Calculated properties

[DFT-r2SCAN] BaGeAs2O6 [#205], (211) face (remark: perhaps lowered by a distortion): surface energy σ = 0.43 J/m^2